Simulation summary

Calculations on the europium bromide Eu2Br5 [No. 11] with r²SCAN+rVV10 (remark: the magnetic order is undecided) yield a total magnetic moment per atom of 1.9 μ_B/atom.
Calculations on Ag2HfSe2S [Cmc21] with r²SCAN+rVV10 yield a total magnetic moment per atom of 0.0 μ_B/atom.